Simulation summary

| crystal | symmetry | system | theory | result |
|---|---|---|---|---|
| PtK₂S₂ | Cmc2₁ | at 1 GPa | vdW-DF3-opt1 | calculated smallest direct gap 1.706 eV |
| GaIn₂N₃ | P3m1 | - | HSE06 hybrid DFT | calculated smallest direct gap 0.975 eV |
| SnHgAg₂S₃Se | Cm | - | GW (G0W0@HSE06) | calculated smallest direct gap 0.920 eV |
| MgY2HfO6 | R-3 | - | HSE06 hybrid DFT | calculated smallest direct gap 6.066 eV |
| Al₂Pd₂VTa | P4̄m2 | - | HSE06 hybrid DFT | calculated smallest direct gap 0.176 eV |
| ordered MgPb₂Te₀.₅S₀.₅Se₂ | C2/m | - | r2SCAN meta-GGA | calculated smallest direct gap 0.777 eV |
| Pb₃BaO₄ | I4mm | ε_[100] = +0.75%, uniaxial | HSE06 hybrid DFT | calculated smallest direct gap 3.124 eV |
| MgCd4Se5 | R3m | +1.2% biaxial strain in the (0001) plane | HSE06 hybrid DFT | calculated smallest direct gap 1.704 eV; energy relative to the unstrained cell 2.228 meV/atom; mean in-plane stress, positive in tension 1.036 GPa |
| OsRbCsO₂F₄ | Cm | (001) in-plane biaxial strain of -1.5% | GGA-PBEsol | calculated smallest direct gap 1.173 eV |
| ordered Mg₀.₅Hg₀.₅O | R3̄m | at 16 GPa | HSE06 hybrid DFT | calculated smallest direct gap 3.426 eV |
| NaTlCaS2 | C2/m | - | HSE06 hybrid DFT | calculated smallest direct gap 2.900 eV |
| Al₅Ga₂P₄As₃ | R3m | - | HISS | calculated smallest direct gap 2.606 eV |